Simulation summary

Ta2O5 (Cm), Ta self-interstitial by DFT-HSE06 -> transition level ε(5+/4+) measured from the VBM 3.65 eV, transition level ε(5+/4+) measured down from the CBM 0.99 eV, transition level ε(4+/3+) measured from the VBM 3.67 eV, transition level ε(4+/3+) measured down from the CBM 0.97 eV, transition level ε(3+/+) measured from the VBM 4.11 eV, transition level ε(3+/+) measured down from the CBM 0.53 eV
zircon-type HfSiO4, vacancy on the Si sublattice by PBE0 (remark: v_Si(0) can rearrange into a lower defect; v_Si can rearrange into a lower defect) -> metastable transition level ε(+/0) measured from the VBM 0.45 eV
Ba2VN3 (Cmce), vacancy on the N sublattice, 8f site at (0, 0.1, 0.37) by r2SCAN with HSE06 band edges (remark: further charges may be stable) -> zero-phonon line for electron capture in charge state +2 1.45 eV, relaxation energy for electron capture in charge state +2 0.32 eV, average phonon energy for electron capture in charge state +2 69 meV, lower limit of the Huang-Rhys parameter for electron capture at q = +2 4.7, classical barrier for electron capture by multiphonon emission at a center of charge +2 0.97 eV, luminescence peak if a centre of charge +2 captures an electron radiatively 1.12 eV
Ag2Ta4O11 (R-3c), substitutional Ti impurity at the Ta site, Wyckoff position 18e at (0.36, 0, 0.25), chemical potentials fixed by the host's decomposition products by r2SCAN with HSE06 band edges (remark: further charges may be stable) -> defect formation energy at the valence band maximum (q = +1) 1.33 eV, defect formation energy at the valence band maximum (q = 0) 1.32 eV, defect formation energy at the valence band maximum (q = -1) 2.20 eV
ScSbSe3 (R3m), N on Se's site, site 3a at 0 0 0.38 by DFT-HSE06 -> transition level ε(0/−) measured from the VBM 0.01 eV, transition level ε(0/−) measured down from the CBM 1.23 eV
LaInTeO6 (P312), (10-10) slab, outermost layer In, subsurface 2 O, from the bulk band edges by DFT-r2SCAN -> electron affinity 2.95 eV
Gd2Ru2O7 (Fd-3m), Gd vacancy (V_Gd) diffusion, ion charge: 3, path: the easiest by r2SCAN on a learned potential's paths -> migration energy barrier 2.59 eV
MgZnO (Mg content 93.8%) (Fm-3m), random alloy by DFT-HSE06 -> computed E_g 6.07 eV
CaRu2GeC (Cmcm), (001) surface, ending in Ru over C by DFT-r2SCAN -> work function 4.64 eV
Ba2ZnTeO6 (Fm-3m), (110) surface, ending in 2 O over Ba2ZnTeO2, from the bulk band edges by DFT-r2SCAN -> electron affinity 5.01 eV
MnFe5 (Amm2), (102) surface, ending in Fe over Fe and 2 Fe and, on the other side, ending in MnFe over 2 Fe by DFT-r2SCAN -> average surface energy of the two slab faces 2.34 J m⁻², isotropic part of the mean tensile surface stress -0.3 N/m
TmMo6Se8 Chevrel phase, (10-11) slab, outermost layer half a layer of Tm, subsurface Se by DFT-r2SCAN -> specific surface energy 0.38 J m⁻²
L12 Cu3Al, (111) slab, outermost layer Cu3Al, subsurface Cu3Al by DFT-r2SCAN -> specific surface energy 1.47 J m⁻²
ThCoSn (P-62m), (10-10) slab, outermost layer ThCoSn, subsurface Sn by DFT-r2SCAN -> work function 3.62 eV
CaGeO3 wollastonite, O self-interstitial, at the chemical potential limit most favorable to the defect by r2SCAN with HSE06 band edges -> defect formation energy with E_F halfway between the VBM and CBM 2.11 eV
zinc-blende ZnTe, interstitial P (P_i) diffusion, q=+1 by RPA+ on HSE06's orbitals (remark: this method missed its lab check) -> migration energy for three-dimensional diffusion 0.85 eV